Simulation summary

According to r2SCAN+rVV10//rev-vdW-DF2, CH3CHNCH3 adsorbed on Ru/Si-terminated CsCl-type RuSi(110) (remark: the same calculation in rev-vdW-DF2 missed its lab check) has a ΔE_ads (negative for stable adsorption) of -1.22 eV and a formation energy relative to CH4(g), NH3(g) and H2(g) of 2.68 eV. According to r2SCAN+rVV10, SiMe3(OH) adsorbed on TiN(111), with a full layer of NH in the places of the next N (coverage 1.08 per nm², intact) (remark: not checked against measurements; an idealized termination) has a binding energy to the surface (negative if bound) of -0.65 eV. According to r2SCAN+rVV10, phenol adsorbed on bare CoSi2(111), ending in a Si-Co-Si trilayer (coverage 0.91 per nm², intact) (remark: not checked against measurements) has a binding energy to the surface (negative if bound) of -0.84 eV. At the HSE06-D3//r2SCAN+rVV10 level, SiMeCl3 adsorbed on β-Si3N4(0001) with 6.0 NH2 and 6.0 NH per nm² (0.67 intact molecules per nm²) (remark: not checked against measurements) shows a binding energy to the surface (negative if bound) of -0.52 eV. At the r2SCAN+rVV10 level, α-cristobalite SiO2(101) (4.9 single silanols per nm²) with adsorbed SiH4 (0.61 intact molecules per nm²) (remark: this method missed its lab check) shows a binding energy to the surface (negative if bound) of -0.22 eV. According to RPA@PBEsol//r2SCAN+rVV10, HBr on the Si(100)-(2×1):H surface, one H on every dimer atom (0.85 intact molecules per nm²) (remark: not checked against measurements) has a binding energy to the surface (negative if bound) of -0.11 eV. At the r2SCAN+rVV10 level, HfCp2Me2 adsorbed on Ru(0001), with a full layer of H in fcc hollows (0.99 intact molecules per nm²) (remark: not checked against measurements) shows a binding energy to the surface (negative if bound) of -0.74 eV. According to r2SCAN+rVV10//rev-vdW-DF2, WO2I adsorbed on the Si-terminated (112) surface of tetragonal WSi2 (remark: the same calculation in rev-vdW-DF2 missed its lab check) has a ΔE_ads (negative for stable adsorption) of -5.48 eV and a formation energy taking W(s), HI(g), H2O(g) and H2(g) as the reference states of -3.47 eV.